Crystal	Symmetry	System	Method	Energy relative to the unstrained cell [meV/atom]	Mean in-plane stress, positive in tension [GPa]
SrSb$_4$O$_6$Br$_2$	I4/mmm, no. 139	biaxially strained by +1.5% in the (001) plane	vdW-DF3-opt1	4.255	2.643
sodium octafluorotantalate (Na$_3$TaF$_8$)	C2/c, no. 15	biaxially strained by -2% in the (100) plane	PBEsol	2.918	-1.550